Calculated properties

When aluminum nitride (#186) (wurtzite phase, under pure shear stress on the (10-11) plane in the [-12-10] direction) is calculated with r2SCAN, the shear force per unit deformed area at 1.4% shear strain is 1.86 GPa, the shear force per unit deformed area at 3.5% shear strain is 4.63 GPa, the shear force per unit deformed area at 7% shear strain is 9.05 GPa, the shear force per unit deformed area at 10.5% shear strain is 13.1 GPa, the shear force per unit deformed area at 14% shear strain is 16.7 GPa and the shear force per unit deformed area at 17.5% shear strain is 19.7 GPa.